r²SCAN run on YCuSeS (space group P3m1) finished: average on-site IFC (Y) = 125 N/m, average on-site IFC (Cu) = 54 N/m, average on-site IFC (Se) = 121 N/m, average on-site IFC (S) = 123 N/m
r²SCAN run on niobium pyrophosphate (space group P21) finished: average on-site IFC (Nb) = 438 N/m, average on-site IFC (P) = 997 N/m, average on-site IFC (O) = 365 N/m
r²SCAN+rVV10 run on KLi2(OH)3 (space group P21/m) finished: average on-site IFC (K) = 42 N/m, average on-site IFC (Li) = 98 N/m, average on-site IFC (O) = 335 N/m, average on-site IFC (H) = 269 N/m
r²SCAN run on barium magnesium disilicate (space group C2/c) finished: average on-site IFC (Ba) = 99 N/m, average on-site IFC (Mg) = 222 N/m, average on-site IFC (Si) = 741 N/m, average on-site IFC (O) = 283 N/m
r²SCAN run on Ba3GaN3 (space group P63/m) finished: average on-site IFC (Ba) = 85 N/m, average on-site IFC (Ga) = 260 N/m, average on-site IFC (N) = 122 N/m
r²SCAN run on hexagonal yttrium hydroxide finished: average on-site IFC (Y) = 233 N/m, average on-site IFC (O) = 374 N/m, average on-site IFC (H) = 286 N/m
r²SCAN run on Ba2Sb2O5 (space group P21/c) finished: average on-site IFC (Ba) = 93 N/m, average on-site IFC (Sb) = 320 N/m, average on-site IFC (O) = 142 N/m
r²SCAN run on marcasite-type ruthenium diantimonide (space group Pnnm) finished: average on-site IFC (Ru) = 226 N/m, average on-site IFC (Sb) = 179 N/m
r²SCAN+U run on calcite-type iron borate finished: average on-site IFC (Fe) = 233 N/m, average on-site IFC (B) = 598 N/m, average on-site IFC (O) = 335 N/m
r²SCAN run on Mn2CoAl (space group F-43m) finished: average on-site IFC (Mn) = 169 N/m, average on-site IFC (Co) = 164 N/m, average on-site IFC (Al) = 156 N/m
r²SCAN+rVV10 run on Hg3CdTe4 (space group P-43m) finished: average on-site IFC (Hg) = 61 N/m, average on-site IFC (Cd) = 75 N/m, average on-site IFC (Te) = 103 N/m
r²SCAN+rVV10 run on Ba2H2Se (space group P-3m1) finished: average on-site IFC (Ba) = 72 N/m, average on-site IFC (H) = 28 N/m, average on-site IFC (Se) = 65 N/m
r²SCAN run on strontium lanthanum aluminate (space group I4mm) finished: average on-site IFC (Sr) = 153 N/m, average on-site IFC (La) = 209 N/m, average on-site IFC (Al) = 299 N/m, average on-site IFC (O) = 176 N/m
r²SCAN run on Eu2SiO3Cl2 (space group I4/m) finished: average on-site IFC (Eu) = 97 N/m, average on-site IFC (Si) = 732 N/m, average on-site IFC (O) = 304 N/m, average on-site IFC (Cl) = 52 N/m
r²SCAN+rVV10 run on HgCdS2 (space group P3m1) finished: average on-site IFC (Hg) = 70 N/m, average on-site IFC (Cd) = 96 N/m, average on-site IFC (S) = 121 N/m
r²SCAN run on strontium metaborate (space group Pbcn) finished: average on-site IFC (Sr) = 120 N/m, average on-site IFC (B) = 650 N/m, average on-site IFC (O) = 395 N/m
r²SCAN run on Sr2SnO4 (space group P42/ncm) finished: average on-site IFC (Sr) = 114 N/m, average on-site IFC (Sn) = 461 N/m, average on-site IFC (O) = 166 N/m
r²SCAN run on Sr9Cu2Zn4O14 (space group C2/m) finished: average on-site IFC (Sr) = 121 N/m, average on-site IFC (Cu) = 212 N/m, average on-site IFC (Zn) = 183 N/m, average on-site IFC (O) = 143 N/m
r²SCAN+rVV10 run on In3AsP2 (space group Cc) finished: average on-site IFC (In) = 139 N/m, average on-site IFC (As) = 160 N/m, average on-site IFC (P) = 164 N/m
r²SCAN+U run on Mg6ZnCoO8 (space group P4/mmm) finished: average on-site IFC (Mg) = 183 N/m, average on-site IFC (Zn) = 152 N/m, average on-site IFC (Co) = 199 N/m, average on-site IFC (O) = 186 N/m
r²SCAN run on TmCuS2 (space group Pnma) finished: average on-site IFC (Tm) = 137 N/m, average on-site IFC (Cu) = 50 N/m, average on-site IFC (S) = 129 N/m
r²SCAN run on MgAuF5 (space group P-1) finished: average on-site IFC (Mg) = 183 N/m, average on-site IFC (Au) = 579 N/m, average on-site IFC (F) = 153 N/m
r²SCAN+U run on LaCoTeO6 (space group P312) finished: average on-site IFC (La) = 152 N/m, average on-site IFC (Co) = 493 N/m, average on-site IFC (Te) = 736 N/m, average on-site IFC (O) = 239 N/m
r²SCAN run on WC-type niobium nitride (space group P-6m2) finished: average on-site IFC (Nb) = 448 N/m, average on-site IFC (N) = 234 N/m
r²SCAN+U run on WO(PO4) (space group P212121) finished: average on-site IFC (W) = 633 N/m, average on-site IFC (P) = 996 N/m, average on-site IFC (O) = 351 N/m
r²SCAN run on Mg3ZnS4 (space group P-43m) finished: average on-site IFC (Mg) = 116 N/m, average on-site IFC (Zn) = 100 N/m, average on-site IFC (S) = 134 N/m
r²SCAN run on Na2SnTeO6 (space group P21/c) finished: average on-site IFC (Na) = 66 N/m, average on-site IFC (Sn) = 402 N/m, average on-site IFC (Te) = 720 N/m, average on-site IFC (O) = 221 N/m
r²SCAN run on NdTm3S6 (space group P21/m) finished: average on-site IFC (Nd) = 121 N/m, average on-site IFC (Tm) = 140 N/m, average on-site IFC (S) = 115 N/m
r²SCAN run on ZrPdSi (space group Pnma) finished: average on-site IFC (Zr) = 177 N/m, average on-site IFC (Pd) = 146 N/m, average on-site IFC (Si) = 174 N/m
r²SCAN run on Sr2Al2SiO7 (space group P21) finished: average on-site IFC (Sr) = 121 N/m, average on-site IFC (Al) = 460 N/m, average on-site IFC (Si) = 750 N/m, average on-site IFC (O) = 285 N/m
r²SCAN+rVV10 run on C4H6CdO2S4 (space group C2/c) finished: average on-site IFC (Cd) = 82 N/m, average on-site IFC (H) = 231 N/m, average on-site IFC (C) = 681 N/m, average on-site IFC (O) = 478 N/m, average on-site IFC (S) = 206 N/m
r²SCAN+rVV10 run on Cu2CdGeTeSe3 (space group Cm) finished: average on-site IFC (Cu) = 67 N/m, average on-site IFC (Cd) = 82 N/m, average on-site IFC (Ge) = 178 N/m, average on-site IFC (Te) = 135 N/m, average on-site IFC (Se) = 131 N/m